Simulation summary

formula; space group; system; functional; result
Re2CoO8; P-3m1; -; r2SCAN+rVV10; formation energy per atom -1.58 eV atom⁻¹
Zn4BeTe5; R3m; Ga(Zn) (site 3 of 4), 1 out of 16; PBEsol; substitution energy E_sub 1.18 eV